- hexagonal YSeH [P-6m2, no. 187], -2.4% [11-20] uniaxial strain: PET-OMAD-S+D3(BJ) (machine-learned potential) (remark: without LO-TO splitting) top optical phonon 1232 cm⁻¹